Calculated properties

compound  symmetry  theory  remark  heat of formation [eV atom⁻¹]
Ge3Se5O  P1  DFT-PBEsol  -  -0.36
K2NaAu3C6  C2/m  rSCAN  doubtful: it includes the strain energy of another functional's geometry  0.16
CuGaSSe  I212121  DFT-r2SCAN  -  -0.65
Ag2Ga2SSe3  C2  PET-OMat-S (machine-learned potential)  -  -0.47
Hf3SSe3Te2  P3m1  BEEF-vdW  -  -1.19
strontium titanium nitride SrTiN2  R-3m  DFT (LDA)  -  -1.54
strontium lead sulfide SrPb3S4  R-3m  AM05  -  -0.89
Mg6Te5S  Pm  DFT-PBEsol  -  -0.90
lithium scandium iodide LiScI4  P2/m  optB88-vdW  -  -1.70
scandium indium gallium nitride Sc2InGa2N5  I4mm  DFT-HSE06  -  -0.73
Ga4NP2Sb  P-4m2  PBEsol+D3  doubtful: it includes the strain energy of another functional's geometry  -0.16
Hf2SnPtTe8  P3m1  r2SCAN+rVV10  -  -0.63